At the DFT-r2SCAN level, Cl at the bcc W Σ9 (114)[1-10] symmetric tilt GB (solute in its most stable interstitial site, area per solute 0.85 nm²) (remark: this method missed its lab check) shows a segregation energy from substitutional solution in bulk tungsten (negative when the solute is bound) of -3.21 eV.